According to DFT (r2SCAN), Cs2PbO3 (Cmcm) has a mean electron effective mass of 0.55 electron masses.
At the DFT (r2SCAN) level, SrIn2Sn2 (I4/mmm) shows a resistivity times mean free path along worst axis of 69.0 ×10⁻¹⁶ Ω m².
At the DFT (r2SCAN) level, CrFeAl12 (Amm2) shows a resistivity times mean free path along worst axis of 30.8 ×10⁻¹⁶ Ω m² and a spin polarisation of current of -8 %.
According to DFT (r2SCAN), PuRuB2 (Pnma) has a plasma frequency of 2.13 eV, a rms Fermi velocity of 2.12 ×10⁵ m/s, a resistivity times mean free path of 28.0 ×10⁻¹⁶ Ω m², a lowest plasma frequency of 1.54 eV, a highest plasma frequency of 2.72 eV and a resistivity times mean free path along best axis of 18.7 ×10⁻¹⁶ Ω m².